Simulation summary

gallium phosphide in F-43m, no. 216, substitutional O on the P site at the P core of a Lomer dislocation, Burgers vector 1/2⟨110⟩, line along ⟨110⟩, glide plane (001), core structure: 5/7 ring, one defect per 15.4 Å of line | r²SCAN (remark: this method missed its lab check in Si; the crystal between the cell's cores is strongly sheared) | Eb to the dislocation (q = 0, Eb > 0 attractive): 1.39 eV
monolayer of NbOI2-type NbOClBr (Cl and Br on alternate bridges, with the metals paired across Cl), optimized after seeding polar displacements | LDA (remark: not checked against measurements) | lattice constant along the M–O chain axis: 3.816 Å | periodicity along the halogen-bridged axis: 6.780 Å | thickness between the outermost atomic planes: 3.85 Å | metal dimerization d_long − d_short across the halogen bridges: 0.968 Å | in-plane 2D polarization: 52 pC/m | effective charge per metal atom averaged over the polar displacement: 10.8 e
TiC(100)-supported Sb_6 cluster (bare support), minimum-energy piled-up or vertical arrangement | r2SCAN+rVV10 | smallest Sb-Sb separation within the cluster: 2.83 Å | minimum distance to surface C atoms: 2.14 Å | cluster charge by Bader (QTAIM) partitioning: 0.57 e | net spin magnetization of the cluster by Hirshfeld partitioning: 0.0 μ_B | adhesion energy relative to the free cluster frozen in its supported geometry (positive = bound): 10.68 eV
a-InZnO (In:Zn = 1:3), defect-free, melt-quenched sample 6 | r2SCAN ΔSCF (remark: such values missed their lab check; a learned potential made the glass) | shift of the mean ΔBE (O 1s − In 3d) from its value in crystalline In2O3: -0.10 eV | shift of the mean ΔBE (O 1s − Zn 2p) from its value in crystalline ZnO: -0.47 eV
magnesium aluminate spinel in Fd-3m, no. 227, interstitial Ni atom | HSE (remark: a lower state may be missing; this method missed its lab check on levels) | zero-phonon line energy E_ZPL for capture of a hole by the defect with charge +1: 3.95 eV | Franck–Condon relaxation energy on hole trapping by the +1 charge state: 1.81 eV | average phonon energy for hole capture in charge state +1: 66 meV | lower-bound estimate of the Huang–Rhys parameter S for hole trapping in charge state +1: 27.6 | classical barrier height Eb for nonradiative h⁺ capture at q = +1: 0.63 eV | Eem (radiative h⁺ capture, initial charge +1): 2.14 eV
low-density amorphous InGaZnO4 (4.75 g/cm³), O atom (neighbours Ga at 1.86 Å (which has 4 O), Zn at 1.92 Å (3 O), In at 2.21 Å (5 O)), quenched, defect-free, sample ID 8, 1 eV broadening applied, energy calibrant: measured ZnO peak | r2SCAN with half a core hole (remark: such values missed their lab check; a learned potential made the glass) | onset energy of the oxygen K-edge NEXAFS spectrum at the 0.25 Mb level: 531.96 eV | O K-edge XAS intensity-weighted average energy (IWAE, 528–548 eV): 538.71 eV | photon energy of the 1st of 5 absorption maxima at the oxygen K edge: 534.4 eV | energy of the 2nd of 5 peaks in the O K-edge XANES: 536.8 eV | energy of the 3rd of 5 peaks in the O K-edge XAS spectrum: 538.9 eV | O K-edge XAS peak position (4th of 5 peaks): 542.6 eV
an O vacancy with added 2 H near the interface of amorphous La2O3 on amorphous SiO2, 1.6 Å into the amorphous SiO2 from interface 1 | HISS (remark: one site in one model; the passivant doesn't stay bonded at the defect; the defect moves or rebonds away from this site; an unsure charge correction; its depth differs with its charge; the same calculation in HSE06 missed its lab check) | trap energy ET − EV for the +4/0 transition, with respect to the a-La2O3 valence band: 3.30 eV
ordered Hf0.5Zr0.5O2 in P21, no. 4, Ca replacing Zr, ordered phase of the alloy | DD-RSH-CAM | (2-/0) CTL above the VBM: 1.80 eV | (2-/0) CTL below the CBM: 4.92 eV
Mo(CO)6 adsorbate on an unpassivated Si0.5Ge0.5(100) substrate, p(2×2) buckled-dimer reconstruction, molecular adsorption, coverage 0.82 nm⁻² | r2SCAN+rVV10 (remark: this method missed its lab check; one random arrangement of the alloy; at best metastable, as a reacted form is lower in r2SCAN+rVV10) | E_ads (negative for stable adsorption): -0.51 eV
the aqueous half-reaction [GeF3(OH)2]⁻ + 2 H⁺ + 2 e⁻ ⇌ [GeF3]⁻ + 2 H2O | r2SCAN-D4/SMD//B3LYP-D4 with no outer waters (remark: the same calculation in ωB97M-V/SMD missed its lab check; the method's mean absolute error on like measurements is 0.26 V) | standard half-cell reduction potential versus SHE: -0.20 V
MoO2(acac)2 adsorbed on Mo(110) precovered with 4.6 NH per nm², 1.75 nm² cell, acac: acetylacetonate | optB88-vdW//rev-vdW-DF2 (remark: the same calculation in rev-vdW-DF2 missed its lab check on clean surfaces; an adsorbed state may be short-lived) | change in adsorption energy relative to the clean surface (positive = weaker binding): 0.46 eV
AlN:Zn,Hf (8.33 and 8.33 cat%, respectively), layered hexagonal structure with the layers fixed flat, εxx = εyy = -1% referred to the wurtzite phase's (0001) plane, one SQS realization, Al40Zn4Hf4N48 | r²SCAN (remark: not checked against measurements) | relative energy with respect to the wurtzite film: 432.8 meV per formula unit
Ge(111), with one H on each top Ge atom, etch step (*Ge)3GeBr + HF(g) → (*Ge)2GeBrF + *GeH (HF breaking the Ge-Ge back bond), 1.25 nm² cell | r2SCAN+rVV10 | interatomic Ge-F distance in the activated complex (bond made by the reaction): 1.99 Å | interatomic Ge-H distance in the activated complex (bond made by the reaction): 1.74 Å | interatomic F-H distance in the activated complex (bond cleaved by the reaction): 1.18 Å | Ge···Ge separation in the transition state, a bond that is broken: 3.10 Å | lower-bound estimate of the imaginary harmonic frequency at the transition state: 751 cm⁻¹
hydrogen-terminated silicon (110) with one Si-H bond per top-layer atom, etch step (*Si)(*SiH)2SiI + HI(g) → (*SiH)2SiI2 + *SiH (HI breaking the Si-Si back bond), 1.25 nm² slab model | HSE06-D3(BJ)//r2SCAN+rVV10 with a ωB97M-V cluster correction (remark: r2SCAN+rVV10 missed its lab check on barriers) | intrinsic activation barrier (referenced to the adsorbed reactants): 2.86 eV | saddle-point energy relative to the separated-reactant asymptote: 2.64 eV | reverse barrier: 3.03 eV | effective activation energy Ea,eff (greatest rise from any state to any later state): 2.86 eV
BN in F-43m, C on B's site next to a vacancy of B, charge 0, spin 1, about Cs symmetry, nucleus: B with 4 N at 1.52 to 1.59 Å, 1.52 Å from the atom with the most spin, mean of 2 alike | r2SCAN on HSE06 geometries (remark: in a test radical the isotropic part was over 25% off the all-electron value) | isotropic hyperfine parameter a for ¹¹B: -8.55 MHz | axial part b of the boron-11 hyperfine tensor (where A∥ = a + 2b): 1.35 MHz
hexagonal La2O3 in P-3m1, Zr on La's site next to a vacancy of O, charge +1, on the O site with 6 La at 2.73 Å, atom: O with 1 Zr at 2.05 Å and 3 La at 2.43 to 2.47 Å, 2.1 Å from the defect | r2SCAN ΔSCF (remark: such values missed their lab check) | O 1s core-level shift relative to the same site in the perfect crystal: 0.45 eV | O 1s core-level binding energy shift relative to the average over O sites in the perfect crystal: 0.58 eV | initial-state component of the oxygen 1s XPS chemical shift, referenced to the same crystallographic site in the defect-free host: 0.49 eV | core-hole screening component of the oxygen 1s XPS chemical shift vs. the same crystallographic site in the defect-free crystal: -0.04 eV
wurtzite GaN in P63mc, Pt on Ga's site, charge +1, spin 1, about Cs symmetry, nucleus: N with 3 Ga at 1.94 to 1.99 Å and 1 Pt at 2.03 Å, 2.03 Å from the atom with the most spin, mean of 2 alike | r2SCAN on HSE06 geometries (remark: the ground state is unsure; in a test radical the isotropic part was over 25% off the all-electron value) | a_iso(¹⁴N): 13.9 MHz | ¹⁴N dipolar HFCC A_dip (A∥ = A_iso + 2A_dip): 4.41 MHz
the reactant complex of the gas-phase protolysis Al(CH3O)2(CH3) + CH3OH → Al(CH3O)3 + CH4, singlet | PW6B95-D3(BJ)//ωB97X-D3(BJ) (remark: not checked against measurements) | H_rel (298 K, separated reactants as zero): -86.1 kJ mol⁻¹
clean TiN(100), surface Ti atom (bonded to 5 N, and to C of the adsorbate; 0.1 Å above the adsorbate-free surface's top heavy atom) beside the adsorbed product of the step GaEt3 → GaEt2* + Et*, at a coverage of 0.86/nm² | r2SCAN+rVV10 (remark: the product may have lower forms) | d_min(Ti–N): 2.10 Å | distance from Ti to its farthest bonded N neighbor: 2.25 Å | interatomic distance of the Ti-C bond (substrate to adsorbate): 2.20 Å
bare Co(0001) slab, N atom (bonded to N, and to Co of the surface) of intact adsorbed N2, at a coverage of 1.19/nm² | r2SCAN ΔSCF on r2SCAN+rVV10 geometries | N 1s binding energy (referenced to the Fermi level, calibrated to one measured line): 400.11 eV
amorphous multicomponent oxide with In, Ga and Zn cations in a mole ratio of 2:1:2, O atom (bonded to 3 In and 1 Ga; 3.87 Å from the defect) at interstitial H (charge -1; as H on metal; nearest metals In at 1.8 Å, In at 2.0 Å, Zn at 2.4 Å, Zn at 2.7 Å and In at 3.2 Å) | r²SCAN (remark: not checked against measurements; a learned potential made the glass; usually not the lowest form at this charge; without the cell's charged background, about 0.2 eV higher per unit of positive charge; with the core hole its sign may differ) | O 1s binding energy shift without final-state effects, relative to the O average in the defect-free film: -0.11 eV | change in the atom's initial-state O 1s binding energy on introducing the defect: 0.02 eV
decomposition of adsorbed Al(CH3)3 to adsorbed Al(CH3)2 and adsorbed CH3 on Ru(0001) with 5.9 preadsorbed Cl atoms per nm², lateral cell area: 1.02 nm² | r2SCAN+rVV10//rev-vdW-DF2 (remark: the same calculation in rev-vdW-DF2 missed its lab check on clean surfaces' barriers) | energy barrier for the surface reaction from the adsorbed initial state: 0.17 eV | TS energy vs. gas-phase reactant: -1.31 eV
upper-layer-shifted HfSSe/HfS2 bilayer, 5/6 of the long diagonal from AbC CaB, with HfSSe on top ordered S-Hf-Se from the bottom, commensurate cell strained to a common lattice, A/B/C lettering from the lowest plane up, upper case for anions, AbC AbC at a shift of 1/3 | r2SCAN+rVV10 (remark: not checked against measurements) | ΔE relative to AbC AbC stacking: 50.06 meV per unit cell | van der Waals gap (distance between facing atomic planes): 3.385 Å | electrostatic potential jump from the vacuum below to the vacuum above: -34.8 mV
Si2N2O glass, reaction Si-O + H2S → Si-SH + H-O of one molecule with one Si-O bond, for one representative 1.64 Å Si–O bond, attacked Si coordinated by 1 O and 3 N, leaving O by 2 Si, Si–O–Si angle 114° | r2SCAN+rVV10 (remark: a learned potential made the glass; other bonds change too; the attacked bond doesn't fully break) | reaction-energy zero-point correction ΔZPE (free gas and pristine glass as reference): 0.17 eV
ZrN(100)-supported Sb_4 cluster (bare support), most stable cluster geometry obtained, surface reaction not included | r2SCAN+rVV10 (remark: this method missed its lab check) | energy released per atom when isolated adatoms aggregate into the cluster (positive if exothermic): -0.08 eV | Eb/n relative to isolated gas-phase atoms (positive = bound): 3.40 eV | energy required to break up into separate 2- and 2-atom clusters on the surface: 0.61 eV
gas-phase silylation Sc(acac)3 + SiH4 → Sc(SiH3)(acac)2 + Hacac, Hacac: acetylacetone (enol), acac: acetylacetonate | ωB97X-D3(BJ) | distance between the Sc and O atoms of the reacting bond in the first reactant: 2.09 Å | Mayer bond order in reactant 1 of the Sc–O bond involved in the reaction: 0.92 | Hirshfeld partial charge on the Sc atom of the first reactant: 0.54 e | internuclear distance of the reacting H–Si bond in the second reactant: 1.48 Å | BO_Mayer(H–Si) of the reacting bond in reactant 2: 0.96
O-vacancy defect near the interface between Si4O5N2 and Si(001), 4.7 Å into the amorphous Si4O5N2 from interface 1, total charge 0, reaction: among the atoms of Si-Si + HF, a step that breaks F-H and forms Si-H and Si-F | HSE (remark: one path at one site in one model; a more direct path may be much lower; the products have a lower arrangement; not checked against measurements) | reverse barrier: 4.10 eV
amorphous multicomponent oxide with In, Ga and Zn cations in a mole ratio of 1:1:4, Zn atom (neighbours O at 1.90 and 1.92 Å; H at 1.60 Å; nearest metal Zn at 2.98 Å; 1.6 Å from the defect) at an O vacancy with one H 3.0 Å away (charge -1; as H on metal; the missing O was bonded to 1 In and 2 Zn; the metals nearest to the vacant site are In at 1.5 Å, Zn at 1.7 Å, Zn at 2.6 Å, Ga at 3.1 Å and Zn at 3.1 Å) | r2SCAN ΔSCF (remark: not checked against measurements; a learned potential made the glass; metals trap two of the electrons, and in HSE06 such forms are almost never as stable as charge +1; without the cell's charged background, about 0.2 eV higher per unit of positive charge) | ΔEB(Zn 2p) with respect to the pristine-film Zn average: 0.39 eV
α-quartz silica, C–As complex (C_O–As_Si), total spin moment of 0 μB in the +1 charge state and 1 μB in the 0 charge state | DD-r2SCAN (remark: it has rearranged away from the named sites; the same atoms are lower as another defect) | offset ΔQ of the potential energy curve minima for charge states +1 and 0: 2.65 amu^½ Å | largest single-atom relaxation between charge states +1 and 0: 0.31 Å
theta-Al2O3 in C2/m, N on O's site, on the O site with 3 Al neighbours at a mean 1.79 Å, net spin 1 μB at charge 0 and 0 μB at charge -1, in a metastable form at charge -1 | HISS + one-dimensional multiphonon theory with HSE06 coupling (remark: depends on where the coupling is taken; such values missed their lab check badly, and real capture can be far faster) | direct multiphonon electron capture cross-section at room temperature, charge state 0: 1.5e-23 cm²
intermediate in the aqueous oxidation of the Si-C bond of Si(OH)2F-CH2SiH3 (a cluster model of SiC or SiCO) by peracetic acid, 3 further explicit waters, etchant at 1 mol/L, multistep oxidation; at this point: adduct | ωB97M-V/SMD//B3LYP-D4 | Si-C WBO (bond to leaving group): 0.73 | intrinsic atomic orbital (IAO) charge on the Si center: 1.82 e | IAO-derived partial atomic charge on the C being displaced: -1.12 e
gaseous SiHFCl2, name: dichlorofluorosilane | binary-encounter-Bethe (BEB) theory on G0W0 levels//ωB97X-D3(BJ) (remark: not checked against measurements) | total electron-impact ionization cross section at 200 eV: 8.05 Å² | total electron-impact ionization cross section at 500 eV: 4.76 Å² | total electron-impact ionization cross section at 1000 eV: 2.89 Å²